ZB indium phosphide, In self-interstitial, total magnetic moment 0 μB for q = +3 and 1 μB for q = +2
functional: HISS
remark: this method missed its lab check
(2+/3+) thermodynamic transition level above the valence band edge: 0.83 eV
(2+/3+) thermodynamic transition level below the conduction band edge: 0.90 eV

ordered Ga0.5Al0.5Sb [P-4m2, no. 115], As atom occupying a Ga lattice site, alloy with ordered site occupancies
functional: DFT-HSE06
remark: spin-orbit coupling matters here, and is left out
(0/+) thermodynamic transition level above the valence band edge: 0.51 eV
donor ionization energy (0/+): 0.58 eV

cubic indium oxide, Br atom occupying an O lattice site, total magnetic moment 0 μB for q = +3 and 1 μB for q = +2
functional: DFT-HSE06
remark: the host itself traps this carrier about as well
(2+/3+) thermodynamic transition level above the valence band edge: 0.34 eV
(2+/3+) thermodynamic transition level below the conduction band edge: 2.26 eV

monoclinic zirconia [P2_1/c, no. 14], Se atom occupying an O lattice site, O sublattice position coordinated by 3 Zr atoms, mean separation 2.09 Å, total spin magnetization 0 μB (charge state +4), 1 μB (charge state +3), metastable state of the +4 defect
functional: DD-r2SCAN
remark: it has rearranged away from the named sites; one charge is never the lowest (negative U)
(3+/4+) thermodynamic transition level above the valence band edge: 2.41 eV
(3+/4+) thermodynamic transition level below the conduction band edge: 3.60 eV

ordered In0.5Al0.5P [P-4m2, no. 115], Ru atom occupying an Al lattice site
functional: DD-RSH-CAM
remark: less sure for a partly filled d or f shell; a charge may not be stable
(2-/-) thermodynamic transition level above the valence band edge: 2.11 eV
(2-/-) thermodynamic transition level below the conduction band edge: 0.27 eV

Sb_Se in free-standing monolayer penta-PdSe2
functional: r2SCAN+rVV10
remark: such values missed their lab check
(0/+) thermodynamic transition level above the valence band edge: -0.25 eV
donor ionization energy (0/+): 1.86 eV
(+1/0) charge transition level relative to the vacuum level: -5.86 eV
acceptor ionization energy (-/0): 0.90 eV
(-/0) thermodynamic transition level below the conduction band edge: 0.71 eV
(0/-1) charge transition level relative to the vacuum level: -4.71 eV

molybdenum interstitial in amorphous Zn2SiO4, lowest-energy site per supercell, averaged over supercells
functional: DFT-r2SCAN
remark: not checked against measurements; a learned potential made the glass
(3+/4+) thermodynamic transition level above the valence band edge: 0.81 eV

ordered In0.75Al0.25As [P-43m, no. 215], Li at an interstitial site, alloy with ordered site occupancies
functional: DD-RSH-CAM + a hydrogenic model with r2SCAN's band mass
remark: a lower state may be missing; spin-orbit coupling matters here, and is left out; this method missed its lab check
(0/+) thermodynamic transition level above the valence band edge: 1.15 eV
donor ionization energy (0/+): 0.00 eV

C (carbon) [Fd-3m, no. 227], vacancy-Si pair (Va_C–Si_C), total magnetic moment 2 μB for q = 0 and 1 μB for q = -1
functional: HISS
remark: this method missed its lab check
acceptor ionization energy (-/0): 1.73 eV
(-/0) thermodynamic transition level below the conduction band edge: 4.29 eV

beta-Ga2O3 [C2/m], C on O's site next to a vacancy of O, on the O site with 3 Ga neighbours at a mean 1.91 Å and the O site with 4 Ga neighbours at a mean 2.01 Å, net spin 0 μB at charge +2 and 1 μB at charge +1, in a metastable form at charge +2
functional: DD-r2SCAN
remark: one charge is never the lowest (negative U)
(+/2+) thermodynamic transition level above the valence band edge: 2.38 eV
(+/2+) thermodynamic transition level below the conduction band edge: 3.16 eV

macedonite (lead titanate), Rh atom occupying a Ti lattice site
functional: r2SCAN with HSE06 band edges
remark: less sure for a partly filled d or f shell; a lower state may be missing; the host's gap is unsure
(2-/-) thermodynamic transition level above the valence band edge: 2.34 eV
(2-/-) thermodynamic transition level below the conduction band edge: 0.71 eV

zinc-blende GaAs [F-43m], S on As's site next to a vacancy of As, net spin 1 μB at charge +1 and 0 μB at charge 0
functional: HISS
remark: one charge is never the lowest (negative U); this method missed its lab check
(0/+) thermodynamic transition level above the valence band edge: 0.61 eV
donor ionization energy (0/+): 1.11 eV

rutile (titanium dioxide), Os atom occupying a Ti lattice site, total magnetic moment 0 μB for q = +4 and 1 μB for q = +3
functional: DFT-r2SCAN
remark: an unsure charge correction; depends on the cell's size; this method missed its lab check
(3+/4+) thermodynamic transition level above the valence band edge: 0.35 eV
(3+/4+) thermodynamic transition level below the conduction band edge: 1.86 eV

rhombohedral perovskite lanthanum aluminate, N atom occupying an O lattice site, total magnetic moment 1 μB for q = 0 and 0 μB for q = -1
functional: DFT-HSE06
acceptor ionization energy (-/0): 1.94 eV
(-/0) thermodynamic transition level below the conduction band edge: 3.52 eV

monoclinic arsenic triselenide, Ir atom occupying an As lattice site, 4e Wyckoff site, 3 Se neighbours, mean distance 2.43 Å
functional: r2SCAN+rVV10 with HSE06 band edges
remark: a lower state may be missing; spin-orbit coupling matters here, and is left out; less sure for a partly filled d or f shell
(2-/0) thermodynamic transition level above the valence band edge: 1.36 eV
(2-/0) thermodynamic transition level below the conduction band edge: 0.64 eV

β-silicon nitride [P6_3/m, no. 176], vacancy-Ti pair (Va_N–Ti_Si), N site surrounded by 3 Si atoms averaging 1.73 Å away, m_tot(q = +1) = 0 μB, m_tot(q = 0) = 1 μB
functional: HISS
remark: this method missed its lab check
(0/+) thermodynamic transition level above the valence band edge: 2.16 eV
donor ionization energy (0/+): 4.46 eV